Computed values

* 4H-carborundum [#186], vacant Si site neighboring interstitial H, h configuration on the Si sublattice, M(q = 0) = 1 μ_B, M(q = -1) = 2 μ_B: HISS (remark: may be a broken-symmetry spin state; the spin is unsure) ΔQ (0/-1) 0.87 amu^½ Å, largest shift in atomic position between the relaxed 0 and -1 charge states 0.12 Å